First-principles data

Ir(111)-(2×2)-O (θ = 1/4, fcc sites), surface O atom (bonded to Ir, and to C of the adsorbate; 0.9 Å above the adsorbate-free surface's top heavy atom) beside intact adsorbed CF, coverage 0.98 per nm² | r2SCAN+rVV10 (remark: at best metastable, as a reacted form is lower; a bond of the surface opens) | bond length d(O-Ir): 2.19 Å | interatomic distance of the O-C bond (substrate to adsorbate): 1.25 Å